Task: estimate the LDA result for magnesium gold germanide (Mg₃Au₂Ge₄) (C2/m) (remark: doubtful).
Answer: average DOS within approximately ±0.4 eV of the Fermi level 0.305 states/eV per atom

Q: What does HISS give for a vanadium-for-titanium substitution in HfGa2-type TiAl₂ (site fraction 1/8)?
A: The average DOS within approximately ±0.4 eV of the Fermi level is 0.340 states/eV per atom.

Task: estimate the PBEsol result for a lanthanum-for-strontium substitution in Sr₂Pd₄GeAs₃ (C222) (site fraction 1/6).
Answer: average DOS within approximately ±0.4 eV of the Fermi level 0.510 states/eV per atom

Q: What does HSE03 give for a nickel-for-platinum substitution (next to 4 Mo and 8 Pt) in Mo-Pt compound MoPt₃ (Pmmm) (8.33% Ni-doped) (remark: doubtful: the cells may differ in a second way, such as a distortion that only some of them made, so their differences needn't come from the stated change)?
A: The average DOS within approximately ±0.4 eV of the Fermi level is 0.611 states/eV per atom.

Q: What does HSE06 give for a neutral copper vacancy defect (next to 6 Al and 6 Cu) in Ag-Cu-Al compound Ag₂Cu₂Al₃ (R3m) (28 atoms per supercell)?
A: The average DOS within approximately ±0.4 eV of the Fermi level is 0.235 states/eV per atom.

Q: What does HSEsol give for TaNi7 (P-6m2)?
A: The average DOS within approximately ±0.4 eV of the Fermi level is 0.736 states/eV per atom.

Q: What does HSE12s give for the Y-Ru-Ni-Ga compound Y₂RuNi₃Ga₄ (P4̄m2)?
A: The average DOS within approximately ±0.4 eV of the Fermi level is 0.408 states/eV per atom.

Task: estimate the MN12-SX result for B substituting for C (site 2 of 8) in MoSi7C8 (P3m1) (12.5% B).
Answer: average DOS within approximately ±0.4 eV of the Fermi level 0.111 states/eV per atom

Q: What does vdW-DF-cx give for a neutral Ni vacancy (11-fold site) in TiNi5Si (P4/mmm) (28-atom cell)?
A: The average DOS within approximately ±0.4 eV of the Fermi level is 0.403 states/eV per atom.

Q: What does PBEsol give for a manganese-for-copper substitution (5-fold site) in strontium silver copper phosphide (Sr₂AgCu₃P₄) (C222) (site fraction 1/9)?
A: The average DOS within approximately ±0.4 eV of the Fermi level is 0.322 states/eV per atom.

Q: What does HSE06 give for a neutral selenium vacancy defect in palladium selenide (Pd₃Se) (P1) (32 atoms per supercell)?
A: The average DOS within approximately ±0.4 eV of the Fermi level is 0.418 states/eV per atom.

Q: What does r2SCAN give for a neutral P-on-S antisite in Y8As3PS3 (R-3m) (30-atom cell)?
A: The average DOS within approximately ±0.4 eV of the Fermi level is 0.344 states/eV per atom.

Q: What does HSE06 give for a gallium-for-tin substitution (next to 3 Ag and 6 Lu) in Lu-Ag-Sn compound LuAgSn (P31m) (site fraction 1/9)?
A: The average DOS within approximately ±0.4 eV of the Fermi level is 0.185 states/eV per atom.

Task: estimate the PBEsol result for an indium-for-iron substitution in Heusler FeCo₂Ge (Fm3̄m) (site fraction 1/8).
Answer: average DOS within approximately ±0.4 eV of the Fermi level 1.003 states/eV per atom, spin polarisation in the vicinity of the Fermi level -61.84 %, total spin magnetic moment of the cell 40.34 μ_B and max. atomic spin moment ms 2.865 μ_B

Q: What does optPBE-vdW give for a neutral tantalum vacancy defect in Ta-Rh compound TaRh₂ (P6₃/mmc) (36 atoms per supercell)?
A: The average DOS within approximately ±0.4 eV of the Fermi level is 0.596 states/eV per atom.

Task: estimate the LDA result for hafnium zirconium oxide (Hf₃ZrO) (Pm3̄m).
Answer: average DOS within approximately ±0.4 eV of the Fermi level 0.786 states/eV per atom

Task: estimate the MS-B86bl result for a neutral Ge vacancy (6-fold site) in CoPtGe2 (P21/m) (32-atom cell).
Answer: average DOS within approximately ±0.4 eV of the Fermi level 0.425 states/eV per atom

Q: What does r2SCAN give for calcium iridium platinum silicide (CaIrPtSi₂) (P4/nmm)?
A: The average DOS within approximately ±0.4 eV of the Fermi level is 0.344 states/eV per atom.

Task: estimate the r2SCAN result for a gold-for-copper substitution in Gd-Ag-Cu compound GdAgCu₄ (F4̄3m) (site fraction 1/16).
Answer: average DOS within approximately ±0.4 eV of the Fermi level 0.447 states/eV per atom, spin polarisation in the vicinity of the Fermi level -7.31 %, total spin magnetic moment of the cell 29.54 μ_B and max. atomic spin moment ms 6.852 μ_B

Task: estimate the HSE06 result for a neutral Cu vacancy in Co4Cu (I4/mmm) (25-atom cell) (remark: doubtful: the cells may be in different spin or electronic states, so their differences needn't come from the stated change).
Answer: average DOS within approximately ±0.4 eV of the Fermi level 0.306 states/eV per atom, spin polarisation in the vicinity of the Fermi level -36.01 %, total spin magnetic moment of the cell 38.15 μ_B and max. atomic spin moment ms 2.104 μ_B

Q: What does PBEsol give for a neutral vanadium interstitial in magnesium vanadium indium sulfide (Mg₂VIn₃S₈) (R3̄m) (28 atoms per supercell) (remark: doubtful)?
A: The average DOS within approximately ±0.4 eV of the Fermi level is 0.320 states/eV per atom, the spin polarisation in the vicinity of the Fermi level is 20.05 %, the total spin magnetic moment of the cell is 1.972 μ_B and the max. atomic spin moment ms is 1.943 μ_B.

Q: What does rVV10 give for Cu5Ge (Cmmm)?
A: The average DOS within approximately ±0.4 eV of the Fermi level is 0.320 states/eV per atom.

Task: estimate the PBEsol result for magnesium zinc cadmium oxide (MgZnCd₂O₄) (Pmmm).
Answer: average DOS within approximately ±0.4 eV of the Fermi level 0.115 states/eV per atom and ω_max(Γ) of the simulation cell 517.9 cm-1

Q: What does MS-PBEl give for Ti₅C₄O (R3̄m)?
A: The average DOS within approximately ±0.4 eV of the Fermi level is 0.359 states/eV per atom.

Q: What does PBEsol give for the Nb-Rh compound NbRh (Pmma)?
A: The average DOS within approximately ±0.4 eV of the Fermi level is 0.988 states/eV per atom.

Task: estimate the HSE06 result for a neutral Ta vacancy (6-fold site) in Zr2Ta4C5Si (Pm) (24-atom cell).
Answer: average DOS within approximately ±0.4 eV of the Fermi level 0.228 states/eV per atom

Task: estimate the r2SCAN+SOC result for a neutral vanadium vacancy defect (site 1 of 2) in vanadium gold copper carbide (V₄AuCuC₂) (P6̄m2) (32 atoms per supercell).
Answer: average DOS within approximately ±0.4 eV of the Fermi level 0.706 states/eV per atom

Task: estimate the r2SCAN+SOC result for Sr2CaPt7Al2 (R-3m).
Answer: average DOS within approximately ±0.4 eV of the Fermi level 0.391 states/eV per atom

Q: What does HSE06 give for Hf₂Zr₅TaON₇ (P1) (dopants close together)?
A: The average DOS within approximately ±0.4 eV of the Fermi level is 0.251 states/eV per atom.

Task: estimate the HSE06 result for Ni substituting for Mn (3-fold site) in Mn3ZnC2 (P63/mmc) (1 in 24).
Answer: average DOS within approximately ±0.4 eV of the Fermi level 0.282 states/eV per atom, spin polarisation in the vicinity of the Fermi level -0.61 %, total spin magnetic moment of the cell 62.85 μ_B and max. atomic spin moment ms 3.102 μ_B

Q: What does r2SCAN+D3(BJ)-ATM+SOC give for the Mo-Ir-Pt-Al compound Mo₁₂Ir₂PtAl (Pmm2)?
A: The average DOS within approximately ±0.4 eV of the Fermi level is 0.844 states/eV per atom.

Q: What does r2SCAN+SOC give for titanium tantalum niobium carbide (Ti₄Ta₃NbC₈) (C2/m)?
A: The average DOS within approximately ±0.4 eV of the Fermi level is 0.290 states/eV per atom.